Calculated properties

r2SCAN+rVV10 gives the reaction O-H* + W(NtBu)2(NMe2)2 → O-W(NtBu)2(NMe2)* + HNMe2 (first ligand exchange) on hydroxylated monoclinic HfO2(-111), with 2.3 terminal OH and 2.3 bridging OH per nm² (1.31 nm² cell) a d(H–N) at the TS (bond formed) of 1.19 Å, a d(W–O) at the TS (bond formed) of 2.11 Å, a TS bond length of the O–H bond that is cleaved of 1.28 Å, a TS bond length of the W–N bond that is cleaved of 2.13 Å and a lower bound on ν_imag at the transition state of 187 cm^-1.
r2SCAN+rVV10 gives the reaction O-H* + Sn(iPr)(NMe2)3 → O-Sn(iPr)(NMe2)2* + HNMe2 (first ligand exchange) on hydroxylated α-Al2O3 (0001) with a bridging OH density of 15.3 nm⁻² (1.37 nm² surface cell) (remark: the saddle may be that of another motion) a TS bond length of the new H-N bond of 1.05 Å, a TS bond length of the new Sn-O bond of 3.30 Å, a TS bond length of the scissile O-H bond of 1.90 Å and a TS bond length of the scissile Sn-N bond of 2.18 Å.
r2SCAN+rVV10 predicts that the reaction NH3 → NH2* + H* (dissociative adsorption) on bare Re(0001) surface (surface cell area 1.05 nm²) has a TS bond length of the H–N bond that is cleaved of 1.41 Å and a lower bound on ν_imag at the transition state of 1313 cm^-1.
r2SCAN+rVV10 predicts that the reaction O-H* + Ta(NMe2)5 → O-Ta(NMe2)4* + HNMe2 (first ligand exchange) on hydroxylated bixbyite In2O3(111), with 3.4 bridging OH per nm² (1.78 nm² cell) has a d(H–N) at the TS (bond formed) of 1.48 Å, a d(Ta–O) at the TS (bond formed) of 2.08 Å, a TS bond length of the O–H bond that is cleaved of 1.09 Å, a TS bond length of the Ta–N bond that is cleaved of 2.31 Å and a lower bound on ν_imag at the transition state of 403 cm^-1.
r2SCAN+rVV10 gives the reaction N-Ti(NH2)(NMe2)2* + NH3 → N-Ti(NH2)2(NMe2)* + HNMe2 (co-reactant's ligand exchange; following N-H* + Ti(NMe2)4 → N-Ti(NMe2)3* + HNMe2 and then N-Ti(NMe2)3* + NH3 → N-Ti(NH2)(NMe2)2* + HNMe2; the grafted Ti is bonded to one NH of the surface) on β-Si3N4(0001) with 6.0 NH2 and 6.0 NH per nm² (1.50 nm² cell) a TS bond length of the new H-N bond of 1.26 Å, a TS bond length of the new Ti-N bond of 2.24 Å, a TS bond length of the scissile N-H bond of 1.31 Å, a TS bond length of the scissile Ti-N bond of 2.15 Å and a lower bound on the magnitude of the TS imaginary frequency of 1117 cm^-1.